CHGNet 0.3.0 (machine-learned potential) predicts that MgZn3O4 in Amm2, No. 38 (+2.25% [001] uniaxial strain) has a volume of 13.0 Å³/atom.